Computed values

OH at bare θ-TaN(0001) with Ta termination, not dissociated, surface concentration 1.12E14 cm-2 by r2SCAN+rVV10 (remark: the surface is metastable, as it has a lower form; at best metastable, as a reacted form is lower in r2SCAN+rVV10) => closest bonding distance of adsorbate O to surface Ta 2.16 angstrom, largest change in O–H bond distance upon adsorption -0.009 angstrom